DFT results

Cu diffusing interstitially in baddeleyite-type HfO2 (path: the lowest for long-range travel, charge +2) was studied in r2SCAN meta-GGA (remark: a rival form or path lies close; the supercell may bias an open shell's anisotropy; not checked against measurements), where its dE_m/dε for in-plane biaxial strain, (001) plane (ε > 0 in tension) equals -18 meV/% and its strain coefficient of the migration energy under uniaxial tension along [100] equals 40 meV/%.

Pd diffusing interstitially in hexagonal GaN (path: the lowest for long-range travel within one plane, charge +2) was studied in r2SCAN meta-GGA (remark: a change of spin could lower the barrier; a rival form or path lies close; the supercell may bias an open shell's anisotropy; not checked against measurements), where its dE_m/dε for in-plane biaxial strain, (001) plane (ε > 0 in tension) equals -24 meV/%, its lower limit over orientations of the slope of hopping barrier versus tensile strain, uniaxial loading along [100] equals -21 meV/% and its max. dE_m/dε over orientations (uniaxial stress ∥ [100], tensile ε > 0) equals 18 meV/%.

Ag diffusing interstitially in InGaZnO4 [P2/m, no. 10] (with its cations ordered, path: the lowest for long-range travel along one line, charge +1) was studied in r2SCAN meta-GGA (remark: a rival form or path lies close; not checked against measurements), where its dE_m/dε for in-plane biaxial strain, (001) plane (ε > 0 in tension) equals -120 meV/% and its strain coefficient of the migration energy under uniaxial tension along [100] equals -91 meV/%.

N migration by the interstitial mechanism in 4H-SiC [P63mc] (path: the lowest for long-range travel within one plane, charge 0) was studied in r2SCAN meta-GGA (remark: a rival form or path lies close; the supercell may bias an open shell's anisotropy; not checked against measurements), where its dE_m/dε for in-plane biaxial strain, (001) plane (ε > 0 in tension) equals -48 meV/%, its lower limit over orientations of the slope of hopping barrier versus tensile strain, uniaxial loading along [100] equals -84 meV/% and its max. dE_m/dε over orientations (uniaxial stress ∥ [100], tensile ε > 0) equals 108 meV/%.

Co diffusing interstitially in cubic In2O3 (path: the lowest for long-range travel, charge +2) was studied in DFT (PBEsol) (remark: a rival form or path lies close; the supercell may bias an open shell's anisotropy; not checked against measurements), where its strain derivative of the migration barrier for biaxial strain in the (001) plane (tensile positive), minimum over orientations equals -92 meV/%, its strain derivative of the migration barrier for biaxial strain in the (001) plane (tensile positive), maximum over orientations equals -11 meV/%, its lower limit over orientations of the slope of hopping barrier versus tensile strain, uniaxial loading along [110] equals -60 meV/% and its max. dE_m/dε over orientations (uniaxial stress ∥ [110], tensile ε > 0) equals 52 meV/%.